First-principles data

crystal & symmetry & case & theory & remark & result \\
\hline
CdTe & F-43m & in shear on (110) along [001], other stresses relaxed & r²SCAN & - & strain along the plane normal under 1.4% shear 0.0 %; strain along the plane normal under 3.5% shear 0.0 %; strain along the plane normal under 7% shear 0.0 %; strain along the plane normal under 10.5% shear 0.1 %; strain along the plane normal under 14% shear 0.1 %; strain along the plane normal under 17.5% shear 0.4 % \\
CoSi2 & Fm-3m & fluorite-type structure, under a constant hydrostatic tension of 2 GPa, in shear on (001) along [110], other stresses relaxed, stress and strain counted from the hydrostatic state & r²SCAN & past the first instability in r2SCAN & strain along the plane normal under 14% shear -1.4 % \\
CuBe & Pm-3m & in shear on (112) along [-1-11], other stresses relaxed & r²SCAN & the structure may change to another form before the highest stress & strain along the plane normal under 24.5% shear 6.0 %; strain along the plane normal under 26.2% shear 6.3 %; strain along the plane normal under 28% shear 6.5 %; strain along the plane normal under 28.6% shear 6.5 %; strain along the plane normal under 29.2% shear 6.6 %; strain along the plane normal under 30.3% shear 6.7 % \\
intermetallic CuZn & Pm$\bar{3}$m & in shear on (112) along [-1-11], other stresses relaxed & r²SCAN & - & strain along the plane normal under 1.4% shear 0.4 %; strain along the plane normal under 3.5% shear 1.1 %; strain along the plane normal under 4.4% shear 1.3 %; strain along the plane normal under 5.2% shear 1.6 %; strain along the plane normal under 5.7% shear 1.7 %; strain along the plane normal under 6.1% shear 1.8 % \\
GeTe & R3m & polar rhombohedral structure, in shear on (10-11) along [-12-10], other stresses relaxed & r²SCAN & - & strain along the plane normal under 1.4% shear 0.0 %; strain along the plane normal under 2.4% shear 0.0 %; strain along the plane normal under 3% shear 0.1 %; strain along the plane normal under 3.5% shear 0.1 %; strain along the plane normal under 4.4% shear 0.1 %; strain along the plane normal under 5.2% shear 0.2 % \\
Mo$_5$Si$_3$ (molybdenum silicide) & I4/mcm & W5Si3-type structure, in shear on (110) along [001], other stresses relaxed & r²SCAN & - & strain along the plane normal under 21% shear 2.5 %; strain along the plane normal under 24.5% shear 3.6 %; strain along the plane normal under 26.3% shear 4.2 %; strain along the plane normal under 28% shear 4.8 %; strain along the plane normal under 28.9% shear 5.3 % \\
NbN & Fm-3m & in biaxial tension in (110), equal strains in the plane, free along its normal & r²SCAN & in r2SCAN the structure is unstable, or nearly so, even before it's strained & through-thickness strain at 8% equibiaxial strain -7.3 %; through-thickness strain at 10% equibiaxial strain -9.1 %; through-thickness strain at 12% equibiaxial strain -10.3 %; through-thickness strain at 14% equibiaxial strain -11.1 %; through-thickness strain at 16% equibiaxial strain -11.7 %; through-thickness strain at 18% equibiaxial strain -12.2 % \\
AlAs (aluminum arsenide) & F$\bar{4}$3m & in shear on (111) along [-1-12], other stresses relaxed & r²SCAN & - & strain along the plane normal under 21% shear 1.4 %; strain along the plane normal under 24.5% shear 2.0 %; strain along the plane normal under 28% shear 2.7 % \\
ZrC (zirconium carbide) & Fm$\bar{3}$m & in shear on (110) along [1-10], other stresses relaxed & r²SCAN & past the first instability in r2SCAN & strain along the plane normal under 35% shear 12.4 % \\
InP (indium phosphide) & F$\bar{4}$3m & ordered alloy with germanium at a site fraction x = 1/8 on the indium sublattice, neutral In7GeP8 cell of symmetry F-43m, in shear on (111) along [11-2], other stresses relaxed & r²SCAN & - & strain along the plane normal under 21% shear 0.2 %; strain along the plane normal under 24.5% shear -0.1 %; strain along the plane normal under 28% shear -0.5 %; strain along the plane normal under 31.5% shear -1.0 %; strain along the plane normal under 35% shear -1.4 %; strain along the plane normal under 38.5% shear -1.9 % \\
BN & P6$_3$mc & wurtzite structure, in shear on (0001) along [2-1-10], other stresses relaxed & r²SCAN & - & strain along the plane normal under 21% shear 1.1 %; strain along the plane normal under 24.5% shear 1.5 %; strain along the plane normal under 28% shear 2.4 %; strain along the plane normal under 28.4% shear 2.7 % \\